Computed values

Task: estimate the harmonic phonons in HSE06 (as a correction to r²SCAN's) result for weberite-type La3TaO7 in Cmcm.
Answer: HSE06 frequency of the softest zone-centre optic mode (negative when imaginary) -52 1/cm, HSE06 highest zone-center phonon frequency without the non-analytical correction 861 1/cm, phonon ω_min over cell-doubling q (HSE06, < 0 if imaginary) -61 1/cm, wavenumber of the largest imaginary mode at the HSE06 level (written as negative, 0 if absent) -61 1/cm and phonon ω_max (HSE06) 861 1/cm